Simulation summary

Zn4NiP7 in P1, #1, middle pair by r2SCAN meta-GGA → cell length a 7.186 Å, unit-cell edge length b 7.567 Å, c 8.824 Å, minimum Ni–Ni separation 2.988 Å
MgCu5 in C2/m, #12, (100) surface plane, 11.6 Å thick by HSEsol → average DOS within approximately ±0.2 eV of the Fermi level 0.285 states/eV per atom
Cs2PaF7 in C2/c, (001) surface, 13.9 Å film by GGA-PBEsol → ionisation energy 7.80 eV
W5Si3 in C2/c, #15, point defect Bi_W (15-fold site), substituted fraction x = 1/20 by MS-B86bl → average DOS within approximately ±0.4 eV of the Fermi level 0.554 states/eV per atom
L12 VCo3, point defect Au_V, substituted fraction x = 1/8 by HSE06 hybrid DFT → average DOS within approximately ±0.4 eV of the Fermi level 0.394 states/eV per atom
BiSb5Se6Te3 in Cm, #8 by MACE-MPA-0+D3(BJ) (machine-learned potential) → formation energy from the elements -0.25 eV atom⁻¹
Hf3TiNb2CoSb2 in Amm2 by MACE-MPA-0 (machine-learned potential) → formation energy from the elements -0.36 eV atom⁻¹
HgZn3S3Se in R3m, #160 by Stillinger-Weber (force field) → lowest ω_opt(Γ) (< 0 if imaginary) 45.31 cm^-1
Ta2NbO6 in P42/mnm, (100) surface, 9.9 Å film by GGA-PBEsol → ionisation energy 4.99 eV
LaRhNiSnAs in P4/nmm, (100) surface, 4.3 Å film by vdW-DF-cx → average DOS within approximately ±0.2 eV of the Fermi level 0.708 states/eV per atom
Mg5ZnGa6 in Immm, #71, (001) surface plane, 6.3 Å thick by SevenNet-l3i5 (machine-learned potential) → γ_surf 0.44 J m⁻²
MnFe2Ni3 in Amm2, #38, (110) surface plane, 4.9 Å thick by GGA-PBEsol → magnetic moment per atom 1.85 μ_B/atom
Li2NiO6I in R3, #146, neutral point defect V_Li (6-fold site), 40 atoms per supercell, pure elements as reference by r2SCAN meta-GGA → ΔEf 4.36 eV
BaIrAs2 in Cmcm, #63, (001) surface plane, 6.8 Å thick by HSEsol → work function Φ 3.40 eV
Al7As6Sb in R3m, #160, neutral point defect V_As (site 5 of 6), supercell of 42 atoms by PBE0-1/3 → theoretical E_gap (HOMO-LUMO) 0.000 eV, total magnetic moment per cell 1 μB, largest local magnetic moment (spin contribution) 0.110 μB
TiCoNi2Al2 in Cmmm, #65, (010) surface plane, 18.6 Å thick by r2SCAN meta-GGA → average DOS within approximately ±0.2 eV of the Fermi level 0.480 states/eV per atom
Cd3STe2 in Imm2, (100) surface, 11.1 Å film by GGA-PBEsol → ionisation energy 5.45 eV
InGa4NAs4 in Cm, neutral As vacancy (site 4 of 4), 30-atom cell, from the pure elements by HSE06 hybrid DFT (remark: doubtful: it includes the strain energy of another functional's geometry) → ΔEf 2.77 eV
BaPd2Al in R-3m, Zn substituting for Al, 1 in 8 by r2SCAN+rVV10 → average DOS within approximately ±0.4 eV of the Fermi level 0.414 states/eV per atom
Ba2EuNbO6 in I4/m, #87 by GGA-PBEsol → cell length a 5.946 Å, c 8.553 Å
CdHgSe2 in Cm by mBEEF (remark: doubtful: it includes the strain energy of another functional's geometry) → formation energy from the elements -0.44 eV atom⁻¹
Ta4W5 in P-3m1, #164, (10-10) surface plane, 15.7 Å thick by BLYP → work function Φ 3.30 eV
Mo12Ir2PtAl in Pmm2, #25, neutral point defect Ir_Mo (next to 4 Ir and 10 Mo), supercell of 32 atoms by HSE06 hybrid DFT → average DOS within approximately ±0.4 eV of the Fermi level 0.604 states/eV per atom
Ba2Si in Pnma, #62, (001) surface plane, 14.9 Å thick by vdW-DF3-opt1 → ionisation energy 2.31 eV